Computed values

Formula; Symmetry; Case; Method; Remark; CBM depth below vacuum [eV]
VGeSb; P4/nmm; (100) surface, 3.6 Å film; HSEsol; doubtful; 4.1
LiMgBN2; I-4m2; (100) surface, 3.8 Å film; HSE06; -; 1.9